## Ta₂VC₃ [P4/nmm], on the lattice of Ta2NbC3
BEEF-vdW results
density of states within about 0.4 eV of the Fermi level: 0.487 states/eV per atom

## Cs3RbCu2As2 [Pm]
PBEsol results
volume: 32.4 Å³ per atom